| Compound | Method | Remark | log10 of the association constant at 25 °C |
|---|---|---|---|
| [Au(H$_{2}$O)$_{4}$]³⁺(aq) + Cl⁻(aq) ⇌ [AuCl(H$_{2}$O)$_{3}$]²⁺(aq) + H$_{2}$O | PBE0-D3(BJ)/SMD//B3LYP-D4 with 12 explicit outer waters | the same calculation in ωB97M-V/SMD missed its lab check; the method's mean absolute error on like measurements is 2.2 log units | 8.5 |